Simulation summary

monoclinic hafnia [P2_1/c], substitutional W impurity at the Hf site, charge +1, spin 1/2, about C1 symmetry, nucleus: Hf with 7 O at 2.03 to 2.24 Å, 3.3 Å from the atom with the most spin
functional: HSE06
remark: hardly checked against measurements for such a metal; the isotropic part lacks core polarization
A_iso(¹⁷⁷Hf): 9.71 MHz
dipolar ¹⁷⁷Hf hyperfine coupling constant T (A∥ = a_iso + 2T): 0.47 MHz